Simulation summary

With DFT (r2SCAN), we obtain for Pd solute at the Σ5(210)[001] STGB in fcc Cu (one impurity atom per 0.86 nm²) (remark: not checked against measurements) a free surface segregation energy E<sub>seg</sub> (bulk Cu substitutional reference, most stable site on either fracture surface, exothermic negative) of -0.11 eV.